Calculated properties

PBEsol ΔSCF on r2SCAN+rVV10 geometries gives a Hf atom (in C8H13HfO; bonded to O and 6 C, and to O of the surface) of the adsorbed product of the step O-H* + Hf(MeCp)2Me(OMe) → O-Hf(MeCp)Me(OMe)* + MeCpH on (101) surface of α-cristobalite SiO2 with a single-silanol density of 4.9 nm⁻² (coverage 0.61 per nm²) (remark: not checked against measurements; the product may have lower forms; less sure for a transition metal in a compound) a core-level Hf 4f7/2 binding-energy shift (relative to Hf bonded to O and 11 C in gaseous Hf(MeCp)2Me(OMe)) of 0.65 eV.